Calculated properties

Calculations on the nitrogen–nitrogen complex (N_{O}–N_{O}) in HfO2 [Pca21] (charge +3, spin 1/2, on the O site with 3 Hf at a mean 2.10 Å and the O site with 4 Hf at a mean 2.18 Å, about C1 symmetry, nucleus: Hf with 6 O at 1.96 to 2.35 Å and 2 N at 2.21 to 2.70 Å, 2.7 Å from the atom with the most spin) with DD-PBE0 on HSE06 geometries (remark: the electron may be partly the host's own; the isotropic part lacks core polarization) yield an isotropic ¹⁷⁷Hf hyperfine coupling a of 68.1 MHz and an axial ¹⁷⁷Hf hyperfine coupling b (A∥ = a + 2b) of 6.95 MHz.